Simulation summary

Formula, System, Theory, Remark, Lower limit of log10 of the uptake rate on W(110) over that on Si3N4 (150 °C), Lower limit of log10 of the uptake rate on W(110) over that on Si3N4 (250 °C), Lower limit of log10 of the uptake rate on W(110) over that on Si3N4 (350 °C), Upper limit of log10 of the uptake rate on W(110) over that on Si3N4 (150 °C), Upper limit of log10 of the uptake rate on W(110) over that on Si3N4 (250 °C), Upper limit of log10 of the uptake rate on W(110) over that on Si3N4 (350 °C)
"bare W(110) vs. amorphous Si3N4 (4.3 nm⁻² NH2, 4.3 nm⁻² NH)", "initial uptake of bis(tert-butylimido)bis(dimethylamido)molybdenum after the inhibitor 3-hexyne (100 Pa; a layer with a one-molecule gap in each cell wherever it stays), precursor partial pressure 10 Pa", transition-state theory on optB88-vdW//r2SCAN+rVV10 (no better than guessing on published processes), "r2SCAN+rVV10 missed its lab check on sticking probabilities; first steps on ideal surfaces, not a film's selectivity; one patch of a glass that a learned potential made; the limits are for a further step that takes 1 s or no time; the slab has a lower form; this approach missed its lab check on selectivity; uptake on W(110) is rough", -52.7, -42.9, -36.3, -41.4, -33.7, -28.5